{"formula": "NaI", "sg": "Fm-3m", "xc": "r²SCAN", "highest phonon at Γ with LO-TO splitting [cm⁻¹]": 172, "LO phonon at Γ [cm⁻¹]": 172, "expt.": "zone-centre LO phonon = 170 cm⁻¹ (at 77 or 295 K)"}
{"formula": "zircon-type HoPO4", "xc": "r²SCAN+D3", "highest phonon at Γ with LO-TO splitting [cm⁻¹]": 1195}
{"formula": "3C-SiC", "xc": "BLYP", "highest phonon at Γ with LO-TO splitting [cm⁻¹]": 928, "LO phonon at Γ [cm⁻¹]": 928, "expt.": "zone-centre LO phonon = 972 cm⁻¹ (3C, bulk value)"}
{"formula": "Ca12Al14O33", "sg": "I-4, No. 82", "xc": "r²SCAN+D4", "highest phonon at Γ with LO-TO splitting [cm⁻¹]": 941}
{"formula": "TiN", "xc": "HSEsol", "remark": "the same as without the splitting, since it is a metal in HSEsol", "highest phonon at Γ with LO-TO splitting [cm⁻¹]": 568}
{"formula": "chalcopyrite CuGaS2", "sg": "I-42d", "xc": "RPBE", "highest phonon at Γ with LO-TO splitting [cm⁻¹]": 354}
{"formula": "sylvanite (AgAuTe4)", "xc": "r²SCAN+D4", "remark": "the same as without the splitting, since it is a metal in r²SCAN+D4", "highest phonon at Γ with LO-TO splitting [cm⁻¹]": 172}
{"formula": "magnetite (Fe3O4)", "sg": "Fd-3m, No. 227", "xc": "PBE+U", "highest phonon at Γ with LO-TO splitting [cm⁻¹]": 632}
{"formula": "Ba2YCu3O7", "sg": "Pmmm", "xc": "PBEsol", "remark": "the same as without the splitting, since it is a metal in PBEsol", "highest phonon at Γ with LO-TO splitting [cm⁻¹]": 578}
{"formula": "orthorhombic Al2W3O12", "xc": "r²SCAN, harmonic", "highest phonon at Γ with LO-TO splitting [cm⁻¹]": 1059}
{"formula": "Mg3Al2Si3O12 garnet", "xc": "r²SCAN+D3", "highest phonon at Γ with LO-TO splitting [cm⁻¹]": 1077}
{"formula": "hexagonal close-packed Mg", "xc": "r²SCAN+D4", "remark": "the same as without the splitting, since it has no polar mode", "highest phonon at Γ with LO-TO splitting [cm⁻¹]": 266}
{"formula": "spinel Co3O4", "xc": "r²SCAN", "remark": "with HSE06's ε∞", "highest phonon at Γ with LO-TO splitting [cm⁻¹]": 711}
{"formula": "RbCoF3", "sg": "Pm-3m", "xc": "RPBE", "highest phonon at Γ with LO-TO splitting [cm⁻¹]": 372}
{"formula": "perovskite KMgF3", "sg": "Pm-3m", "xc": "r²SCAN", "highest phonon at Γ with LO-TO splitting [cm⁻¹]": 567}
{"formula": "xenotime YPO4", "sg": "I41/amd", "xc": "r²SCAN", "highest phonon at Γ with LO-TO splitting [cm⁻¹]": 1181}
{"formula": "rock-salt EuS", "sg": "Fm-3m", "xc": "RPBE", "remark": "the same as without the splitting, since it is a metal in RPBE", "highest phonon at Γ with LO-TO splitting [cm⁻¹]": 175, "expt.": "zone-centre LO phonon = 33 meV (approximate value)"}
{"formula": "geikielite (MgTiO3)", "sg": "R-3, No. 148", "xc": "HSE06+D3", "highest phonon at Γ with LO-TO splitting [cm⁻¹]": 849}
{"formula": "RbFeMo2O8", "sg": "P-3m1", "xc": "r²SCAN+rVV10", "remark": "with HSE06's ε∞", "highest phonon at Γ with LO-TO splitting [cm⁻¹]": 979}
{"formula": "brucite Mg(OH)2", "sg": "P-3m1", "xc": "r²SCAN+rVV10, harmonic", "highest phonon at Γ with LO-TO splitting [cm⁻¹]": 3844}
{"formula": "KPb2Cl5", "sg": "P21/c, No. 14", "xc": "PBEsol, harmonic, on the crystal relaxed again in that", "remark": "it relaxed far from the starting structure", "highest phonon at Γ with LO-TO splitting [cm⁻¹]": 223}
{"formula": "Na2IrO3", "sg": "C2/m, No. 12", "xc": "MS2", "remark": "the same as without the splitting, since it is a metal in MS2", "highest phonon at Γ with LO-TO splitting [cm⁻¹]": 571}
{"formula": "B1 CaSe", "xc": "BLYP", "highest phonon at Γ with LO-TO splitting [cm⁻¹]": 246, "LO phonon at Γ [cm⁻¹]": 246, "expt.": "zone-centre LO phonon = 220 cm⁻¹"}
{"formula": "layered LiCoO2", "xc": "r²SCAN0", "highest phonon at Γ with LO-TO splitting [cm⁻¹]": 770}
{"formula": "ZnAl2O4 spinel", "xc": "RPBE", "highest phonon at Γ with LO-TO splitting [cm⁻¹]": 773}
{"formula": "rock-salt MnO", "sg": "Fm-3m", "xc": "r²SCAN", "remark": "with HSE06's ε∞", "highest phonon at Γ with LO-TO splitting [cm⁻¹]": 549, "LO phonon at Γ [cm⁻¹]": 549, "expt.": "zone-centre LO phonon = 552 cm⁻¹ (rocksalt, 298 K, IR reflectance)"}
{"formula": "Ba2CuTeO6", "sg": "C2/m, No. 12", "xc": "PBE+D3", "highest phonon at Γ with LO-TO splitting [cm⁻¹]": 644}
{"formula": "K2SO4", "sg": "Pnma", "xc": "revPBE", "highest phonon at Γ with LO-TO splitting [cm⁻¹]": 1120}
{"formula": "delafossite LaCuO2", "sg": "R-3m", "xc": "HSEsol", "highest phonon at Γ with LO-TO splitting [cm⁻¹]": 720}
{"formula": "rock-salt YbS", "sg": "Fm-3m, No. 225", "xc": "r²SCAN", "remark": "the same as without the splitting, since it is a metal in r²SCAN", "highest phonon at Γ with LO-TO splitting [cm⁻¹]": 226, "expt.": "zone-centre LO phonon = 276 cm⁻¹ (77 K, IR)"}
{"formula": "zinc-blende CdTe", "sg": "F-43m", "xc": "PBE+D3", "highest phonon at Γ with LO-TO splitting [cm⁻¹]": 163, "LO phonon at Γ [cm⁻¹]": 163, "expt.": "zone-centre LO phonon = 169 cm⁻¹ (cubic, 298 K, Raman scattering)"}
{"formula": "Li2GeO3", "sg": "Cmc21", "xc": "PBE", "highest phonon at Γ with LO-TO splitting [cm⁻¹]": 853}